Calculated properties

| Compound | Symmetry | System | Theory | Remark | Result |
|---|---|---|---|---|---|
| h-BN | No. 194 | magnesium–hydrogen complex (Mg_B–Hᵢ), charge +1, S = 1/2, close to C1 site symmetry, experimental lattice parameters | r2SCAN on HSE06 geometries | - | net unpaired spin on all boron atoms combined 0.01 electrons; net unpaired spin on all hydrogen atoms combined 0.01 electrons; net unpaired spin on all magnesium atoms combined 0.00 electrons; net unpaired spin on all nitrogen atoms combined 0.98 electrons |
| otherwise clean Si(001)-2×1, with its top layer of Ge | - | band of the Ge-H stretch of GeH bonded to Ge and two Si (one mode per cell) at the reacting site after the step SiH2* → SiH* + H* (bridging neighbouring atoms of two dimers in one row (Ge and Ge)), cell covering 2.4 square nanometres | GGA-PBEsol | the product may have lower forms | harmonic vibrational wavenumber ν̃ 1994 cm^-1 |
| 4H-SiC | - | silicon–fluorine complex (Si_C–Fᵢ), 4H, charge state 0, S = 1/2, hexagonal C site, approximately Cs symmetry | HSE06 hybrid DFT | this charge is never the stable one | net unpaired spin on all carbon atoms combined 0.29 electrons; net unpaired spin on all fluorine atoms combined 0.07 electrons; net unpaired spin on all silicon atoms combined 0.64 electrons |
| a-Ga-Zn-O (cation ratio Ga:Zn = 5:1) | - | O atom (bonded to 2 Ga and 1 Zn; 3.94 Å from the defect) at interstitial H (charge -1; as H on metal; nearest metals Ga at 1.7 Å, Ga at 1.9 Å, Ga at 2.7 Å, Ga at 3.3 Å and Ga at 3.4 Å) | HSE06 on r2SCAN geometries | such values missed their lab check; a learned potential made the glass; usually not the lowest form at this charge; the sign means little, as η is near 1 | NQCC C_Q for ¹⁷O 4.47 MHz |
| gaseous NiCl2(tmeda) | - | name: dichloro(tetramethylethylenediamine)nickel | PBE0-D3(BJ)//ωB97X-D3(BJ) | not checked against measurements | VIE 8.42 eV; vertical EA 0.41 eV; AEA with rearrangement upon electron attachment 0.93 eV; vertical detachment energy (VDE) of the structurally rearranged anion 2.07 eV |
| amorphous In-Ga-Zn oxide (In:Ga:Zn = 2:1:2) | - | O atom (bonded to 2 In, 1 Ga and 1 Zn; 2.84 Å from the defect) at an O vacancy holding two H (charge 0; as two H on metals; the missing O was bonded to 3 In and 1 Zn; nearest metals In at 2.0 Å, Zn at 2.1 Å, In at 2.2 Å, In at 2.3 Å and Zn at 3.6 Å) | r2SCAN meta-GGA | not checked against measurements; a learned potential made the glass; with the core hole its sign may differ | O 1s BE shift (initial state only) vs. mean O BE of the defect-free film -0.50 eV; initial-state contribution to the O 1s binding energy shift, referenced to the same atom with no defect present -0.14 eV |
| surface reaction IrH(PF₃)₄_ads → Ir(PF₃)₄_ads + H_ads on IrAl(110), Al/Ir termination | - | - | RPBE//rev-vdW-DF2 | the barrier may be far too high, as the top wasn't joined to the reactant; no saddle, as the path falls straight to the products; further bonds break past the saddle | E_max(proposed path) − E(gas-phase reactant) 1.42 eV |
| β-Si₃N₄(0001) surface terminated with 6.0 NH₂ and 6.0 NH per nm² | - | band of the antisymmetric Si-N stretch of NH bonded to two Si (one mode per cell) at the reacting site after the step Ru(dmbd)(CO)3 → Ru(dmbd)(CO)2* + CO (dmbd = 2,3-dimethylbutadiene), cell covering 1.5 square nanometres | rev-vdW-DF2 | such values missed their lab check in r2SCAN+rVV10; the product may have lower forms | harmonic vibrational wavenumber ν̃ 906 cm^-1 |